Calculated properties

bilayer of GaSe-type GaInSe2 (Se-Ga-In-Se from the bottom) on SnSe2 with its upper layer shifted 7/12 of the cell's long diagonal from AbC CbbC stacking, labels start at the bottom plane, anions in upper case, common lattice imposed by strain, AbC AccA falls at 1/3 by r2SCAN+rVV10 (remark: not checked against measurements) → energy relative to AbC AccA stacking 13.40 meV per unit cell, interlayer separation measured between the facing planes of atoms 3.273 Å, out-of-plane potential difference (top minus bottom, in vacuum) -252.2 mV
bilayer of GaSe-type GaInS2 (S-Ga-In-S from the bottom) on SnSe2 with its upper layer shifted 7/12 of the cell's long diagonal from AbC CbbC stacking, labels start at the bottom plane, anions in upper case, common lattice imposed by strain, AbC AccA falls at 1/3 by r2SCAN+rVV10 (remark: not checked against measurements) → energy relative to AbC AccA stacking 10.55 meV per unit cell, interlayer separation measured between the facing planes of atoms 3.236 Å, out-of-plane potential difference (top minus bottom, in vacuum) -344.7 mV
bilayer of GaSe-type Ga2SSe (S-Ga-Ga-Se from the bottom) on SnS2 in AbC BaaB stacking, stacking listed bottom to top, anions in uppercase, layers strained to a common in-plane lattice constant by rev-vdW-DF2 (remark: not checked against measurements; sensitive to the choice of valence shells) → energy relative to AbC AccA stacking 1.48 meV per unit cell, interlayer separation measured between the facing planes of atoms 3.034 Å
bilayer of GaSe-type GaInSe2 (Se-Ga-In-Se from the bottom) on ZrSe2 in AbC CbbC stacking, stacking listed bottom to top, anions in uppercase, layers strained to a common in-plane lattice constant by r2SCAN+rVV10 (remark: not checked against measurements) → energy relative to AbC AccA stacking 77.94 meV per unit cell, interlayer separation measured between the facing planes of atoms 3.808 Å, out-of-plane potential difference (top minus bottom, in vacuum) -148.4 mV
bilayer of GaSe-type Ga2SeTe (Se-Ga-Ga-Te from the bottom) on ZrSe2 in AbC BaaB stacking, stacking listed bottom to top, anions in uppercase, layers strained to a common in-plane lattice constant by optB86b-vdW (remark: not checked against measurements; rough, as the gap is nearly or fully closed; sensitive to the choice of valence shells) → energy relative to AbC AccA stacking 13.20 meV per unit cell, interlayer separation measured between the facing planes of atoms 3.148 Å